| formula | space group | theory | refractive index n (λ → ∞) | high-frequency dielectric constant | 589 nm refractive index | Abbe number (ν_d) | direct absorption onset at α = 1 μm⁻¹ [eV] | theoretical absorption edge offset above E_g [eV] |
|---|---|---|---|---|---|---|---|---|
| Y2Pd2O7 | Fd-3m | r2SCAN shifted to the HSE06 gap | 2.58 | 6.65 | 2.78 | 9.8 | 3.13 | 0.47 |